| Compound | Space group | System | observed | Theory | Remark | Result |
|---|---|---|---|---|---|---|
| Na2YS2 | P-3m1 | - | - | r2SCAN | - | shear modulus 14 GPa; Young's modulus 36 GPa |
| LiGaTi₂O₆ (lithium gallium titanium oxide) | #146 | - | - | r2SCAN | - | density 4.50 g/cm³; energy above competing phases 40 meV/atom; cohesive energy 5.94 eV/atom |
| CaCdZnSb₂ (calcium cadmium zinc antimonide) | #156 | - | - | r2SCAN | - | density 5.61 g/cm³; energy above competing phases 27 meV/atom; cohesive energy 2.49 eV/atom |
| BaAg₂Sn₂ intermetallic | #139 | - | density 7.47 g/cm³ (ThCr2Si2 type, X-ray density, X-ray diffraction) | r2SCAN | - | density 7.24 g/cm³; energy above competing phases -12 meV/atom; cohesive energy 3.27 eV/atom; states at Fermi level 0.34 per eV per atom |
| Na₄Ag₂O (sodium silver oxide) | #129 | - | - | r2SCAN | - | formation energy -0.50 eV/atom |
| Ga₂ZnGeN₄ | #121 | temperature: 300 | - | Boltzmann equation in PET-MAD, on a structure that the potential relaxed and DFT didn't | - | share of the lattice thermal conductivity that is tunnelling between modes at 300 K by the Boltzmann equation in a learned potential 0.31 %; share of the heat-carrying phonons' scattering that is by four-phonon collisions at 300 K by the Boltzmann equation in a learned potential 3.9 %; free path beyond which half of the heat is carried at 300 K by the Boltzmann equation in a learned potential 317.1 nm; lattice thermal conductivity along a at 300 K by the Boltzmann equation in a learned potential 89.25 W/(m K); lattice thermal conductivity along b at 300 K by the Boltzmann equation in a learned potential 89.25 W/(m K); lattice thermal conductivity along c at 300 K by the Boltzmann equation in a learned potential 89.51 W/(m K) |
| MgBeMn2Al4Mo3O16 | P3m1 | - | - | HSE06 | - | magnetic moment 0.00 μB/atom |
| CsRbBiSb (cesium rubidium bismuth antimonide) | #19 | - | - | r2SCAN+rVV10 | - | magnetic moment 0.00 μB/atom |
| KGeSb | #166 | - | - | AMSET without the carriers' screening of phonons (r2SCAN's bands fitted to HSE06's, with spin-orbit coupling) | - | mobility of electrons at 300 K by AMSET 304 cm²/(V s); peak power factor with electrons at 300 K by AMSET 38.9 μW/(cm K²); Seebeck coefficient with 10¹⁹ electrons per cm³ at 300 K by AMSET -300 μV/K; peak figure of merit with electrons at 300 K for an assumed lattice 0.75; mobility of electrons at 300 K by AMSET along the second-best axis 396 cm²/(V s); rate at which polar phonons scatter electrons in the pure crystal at 300 K 19.9 per ps |
| V₄Sr₂KSi₂N₁₁ | #100 | (1 0 1) surface plane | - | r2SCAN | may be polar | surface energy 1.59 J/m2 |
| HfTaSb (hafnium tantalum antimonide) | #62 | - | - | r2SCAN | - | magnetic moment 0.00 μB/atom |
| MoOs₆ intermetallic | #176 | - | - | r2SCAN | - | magnetic moment 0.00 μB/atom |
| Al₂Ti₃O₉ (aluminum titanium oxide) | #15 | - | - | a fit to the RPA's screening (on r2SCAN's bands) | - | inverse range of the screening 1.43 Å⁻¹ |
| ZrSe₂ (zirconium(IV) selenide) | #227 | - | - | r2SCAN+rVV10 | - | electron mass in the lightest direction 0.28 mₑ; electron mass in the heaviest direction 0.28 mₑ; electrons' distance to the next band at their edge 0.00 eV; electrons' least distance to the next band, among the states near their edge 0.00 eV; distance from the electrons' edge to the other spin's 0.00 eV; hole mass in the lightest direction 0.52 mₑ |
| AlScTeO₆ | #150 | - | - | Boltzmann equation in the hybrid HSE06 | - | share of the lattice thermal conductivity that is tunnelling between modes at 300 K by the Boltzmann equation in HSE06 5.34 %; ratio of the best direction's lattice thermal conductivity to the worst's at 300 K by the Boltzmann equation in HSE06 1.07; lattice thermal conductivity in its worst direction at 300 K by the Boltzmann equation in HSE06 10.07 W/(m K); mean width of the phonons, as a share of their frequency, at 300 K by the Boltzmann equation in HSE06 1.06 %; mean lattice thermal conductivity in HSE06 at 300 K 10.3 W/(m K) |
| Bi₂TeS₂ | #166 | - | - | r2SCAN+rVV10 | - | volume 28.9 Å³/atom |
| Ru₃Ti₃AsP₂ | #8 | - | - | r2SCAN+rVV10 | - | volume 13.9 Å³/atom |
| SiSe₂ (silicon(IV) selenide) | #122 | temperature: 300 | - | Boltzmann equation in the hybrid HSE06 | - | mean lattice thermal conductivity in HSE06 at 300 K 6.8 W/(m K); lattice thermal conductivity in its worst direction at 300 K by the Boltzmann equation in HSE06 6.47 W/(m K); ratio of the best direction's lattice thermal conductivity to the worst's at 300 K by the Boltzmann equation in HSE06 1.14; mean width of the phonons, as a share of their frequency, at 300 K by the Boltzmann equation in HSE06 0.67 %; share of the lattice thermal conductivity that is tunnelling between modes at 300 K by the Boltzmann equation in HSE06 1.35 % |
| HfV3O8 | Pc | - | - | r2SCAN+U | - | density 6.01 g/cm³; energy above competing phases 52 meV/atom |
| MnGeO₄ | #65 | (0 1 0) surface plane | - | r2SCAN+U | - | ionization potential 7.48 eV |
| La8BiP6S | Fm-3m | - | - | PBEsol | - | shear modulus 44 GPa; Young's modulus 112 GPa |
| Na₂CrO₂ (sodium chromium oxide) | #164 | - | - | r2SCAN | - | shear modulus 26 GPa; Young's modulus 68 GPa |
| GaGeP | #156 | - | - | r2SCAN | - | volume 21.1 Å³/atom |
| Mg₂Ni₃O₈ (magnesium nickel oxide) | #12 | - | - | r2SCAN+U | - | density 4.68 g/cm³; energy above competing phases 74 meV/atom |
| Al₂InCa₂Si₃O₁₂F | #11 | - | - | r2SCAN | - | volume 11.3 Å³/atom |
| In₂AsSe | #164 | - | - | HSE06+D3 | - | magnetic moment 0.00 μB/atom |
| sulvanite-type copper tantalum selenide | - | - | - | r2SCAN+rVV10 | - | volume 22.1 Å³/atom |
| DyBi2O4Cl | P4/mmm | - | - | r2SCAN | - | density 8.44 g/cm³; energy above competing phases -78 meV/atom |
| La₂GaN₃ (lanthanum gallium nitride) | #15 | - | - | Boltzmann equation in r2SCAN | - | share of the lattice thermal conductivity that is tunnelling between modes at 300 K by the Boltzmann equation in r2SCAN 16.08 %; ratio of the best direction's lattice thermal conductivity to the worst's at 300 K by the Boltzmann equation in r2SCAN 1.06; lattice thermal conductivity in r2SCAN at 300 K in the worst direction 2.60 W/(m K); mean width of the phonons, as a share of their frequency, at 300 K by the Boltzmann equation in r2SCAN 2.83 %; mean lattice thermal conductivity at 300 K by the Boltzmann equation in r2SCAN 2.73 W/(m K) |
| BaNi₃P₇ (barium nickel phosphide) | #44 | element: Ba | - | r2SCAN, harmonic | - | root-mean-square displacement of Ba along one axis at 298 K by r2SCAN 0.191 Å |
| WTa₂ZrTl₂O₁₁ | #15 | - | - | r2SCAN | - | formation energy -2.65 eV/atom |
| Nb₇Ag₆S₁₃F | #173 | - | - | r2SCAN+rVV10 | - | density 5.53 g/cm³; energy above competing phases 39 meV/atom; cohesive energy 5.00 eV/atom |